Calculated properties

- orthorhombic YCoIn$_2$ in Cmcm: DFT (r2SCAN) mean Bader charge (Y) 1.60 e, mean Bader charge (Co) -0.71 e, mean Bader charge (In) -0.45 e
- monoclinic Y$_4$CO in P2/m: r2SCAN+rVV10 mean Bader charge (Y) 1.07 e, mean Bader charge (C) -2.46 e, mean Bader charge (O) -1.57 e
- FePd2 in I4/mmm: DFT (r2SCAN) mean Bader charge (Fe) 0.78 e, mean Bader charge (Pd) -0.39 e
- monoclinic Tl$_3$Se$_2$F in C2/c: r2SCAN+rVV10 mean Bader charge (Tl) 0.72 e, mean Bader charge (Se) -0.68 e, mean Bader charge (F) -0.80 e
- orthorhombic Ca₄AgN in Cmcm, no. 63: r2SCAN+rVV10 mean Bader charge (Ca) 1.22 e, mean Bader charge (Ag) -2.79 e, mean Bader charge (N) -2.10 e
- tetragonal ZrRuGa$_5$ in P4/mmm: DFT (r2SCAN) mean Bader charge (Zr) 1.37 e, mean Bader charge (Ru) -0.96 e, mean Bader charge (Ga) -0.08 e
- tetragonal Ba$_2$Zn$_3$Ga$_4$Ge in P-4m2: DFT (r2SCAN) mean Bader charge (Ba) 1.21 e, mean Bader charge (Zn) -0.23 e, mean Bader charge (Ga) -0.29 e, mean Bader charge (Ge) -0.57 e
- monoclinic Y$_2$Au$_5$F$_{21}$ in P2/c: DFT (r2SCAN) mean Bader charge (Y) 2.46 e, mean Bader charge (Au) 1.59 e, mean Bader charge (F) -0.61 e
- VMnPd4 in Pmmm: DFT (r2SCAN) mean Bader charge (V) 1.16 e, mean Bader charge (Mn) 0.86 e, mean Bader charge (Pd) -0.50 e
- orthorhombic HgV$_2$O$_6$ in Pbca: DFT (r2SCAN) mean Bader charge (Hg) 1.19 e, mean Bader charge (V) 2.32 e, mean Bader charge (O) -0.97 e
- monoclinic Fe$_2$P$_3$S in Pm: DFT (r2SCAN) mean Bader charge (Fe) 0.50 e, mean Bader charge (P) -0.14 e, mean Bader charge (S) -0.56 e
- orthorhombic AgPSe$_2$ in P2$_1$2$_1$2$_1$: r2SCAN+rVV10 mean Bader charge (Ag) 0.32 e, mean Bader charge (P) 0.37 e, mean Bader charge (Se) -0.35 e
- monoclinic TiWO$_4$ in P2/m: r2SCAN+U mean Bader charge (Ti) 2.41 e, mean Bader charge (W) 2.54 e, mean Bader charge (O) -1.24 e
- orthorhombic Y$_3$Ga$_2$Al$_7$ in Cmmm: DFT (r2SCAN) mean Bader charge (Y) 1.46 e, mean Bader charge (Ga) -2.23 e
- orthorhombic YSc$_5$Cu$_6$ in Immm: DFT (r2SCAN) mean Bader charge (Y) 1.49 e, mean Bader charge (Sc) 1.48 e, mean Bader charge (Cu) -1.49 e
- tetragonal BaCu$_2$V$_2$O$_8$ in I-42d: r2SCAN+U mean Bader charge (Ba) 1.66 e, mean Bader charge (Cu) 1.29 e, mean Bader charge (V) 2.27 e, mean Bader charge (O) -1.10 e
- rhombohedral Rb$_4$CeDy$_3$S$_8$ in R-3m: r2SCAN+rVV10 mean Bader charge (Rb) 0.80 e, mean Bader charge (Ce) 1.88 e, mean Bader charge (Dy) 1.97 e, mean Bader charge (S) -1.37 e
- Bi2MnScO6 in C2/c: r2SCAN+U mean Bader charge (Bi) 1.90 e, mean Bader charge (Mn) 1.85 e, mean Bader charge (Sc) 2.08 e, mean Bader charge (O) -1.29 e
- rhombohedral BaNb(BO$_3$)$_2$ in R-3: DFT (r2SCAN) mean Bader charge (Ba) 1.69 e, mean Bader charge (Nb) 2.60 e, mean Bader charge (B) 2.41 e, mean Bader charge (O) -1.52 e
- Zr2CoGa3 in Cm: DFT (r2SCAN) mean Bader charge (Zr) 1.43 e, mean Bader charge (Co) -0.81 e, mean Bader charge (Ga) -0.68 e
- tetragonal Cr$_3$Pt$_{12}$In in P4/mmm: DFT (r2SCAN) mean Bader charge (Cr) 1.19 e, mean Bader charge (Pt) -0.39 e, mean Bader charge (In) 1.13 e
- triclinic Na$_5$V$_7$O$_{14}$ in P1: r2SCAN+U mean Bader charge (Na) 0.88 e, mean Bader charge (V) 1.99 e, mean Bader charge (O) -1.31 e
- Pd: DFT (r2SCAN) mean Bader charge (Pd) 0.00 e
- Ac3WO6Cl3 in P63/m: DFT (r2SCAN) mean Bader charge (Ac) 2.33 e, mean Bader charge (W) 3.06 e, mean Bader charge (O) -1.28 e, mean Bader charge (Cl) -0.78 e
- monoclinic GeIrTe in P2$_1$: DFT (r2SCAN) mean Bader charge (Ge) 0.48 e, mean Bader charge (Ir) -0.62 e, mean Bader charge (Te) 0.14 e
- tetragonal Sc$_2$HfRh$_5$Si$_2$ in P4/mbm: DFT (r2SCAN) mean Bader charge (Sc) 1.68 e, mean Bader charge (Hf) 1.68 e, mean Bader charge (Rh) -1.23 e, mean Bader charge (Si) 0.56 e
- hexagonal BaIr$_3$Zn$_2$ in P6/mmm: DFT (r2SCAN) mean Bader charge (Ba) 1.28 e, mean Bader charge (Ir) -0.69 e, mean Bader charge (Zn) 0.40 e
- cubic NaTl$_2$GaF$_6$ in Fm-3m: DFT (r2SCAN) mean Bader charge (Na) 0.91 e, mean Bader charge (Tl) 0.89 e, mean Bader charge (Ga) 2.18 e, mean Bader charge (F) -0.81 e
- hexagonal W$_2$MoTe$_4$Se$_2$ in P-6m2: r2SCAN+rVV10 mean Bader charge (W) 0.70 e, mean Bader charge (Mo) 1.11 e, mean Bader charge (Te) -0.34 e, mean Bader charge (Se) -0.57 e
- orthorhombic Ti$_2$NiC in Cmcm: DFT (r2SCAN) mean Bader charge (Ti) 1.57 e, mean Bader charge (Ni) -1.17 e, mean Bader charge (C) -1.96 e
- monoclinic Rb$_2$Ag$_2$SrBr$_6$ in C2/m: r2SCAN+rVV10 mean Bader charge (Rb) 0.86 e, mean Bader charge (Ag) 0.47 e, mean Bader charge (Sr) 1.58 e, mean Bader charge (Br) -0.71 e
- monoclinic HfZrTiNi$_3$PdAs$_4$ in Pm: DFT (r2SCAN) mean Bader charge (Hf) 1.66 e, mean Bader charge (Zr) 1.66 e, mean Bader charge (Ti) 1.44 e, mean Bader charge (Ni) -0.19 e, mean Bader charge (Pd) -0.62 e, mean Bader charge (As) -0.89 e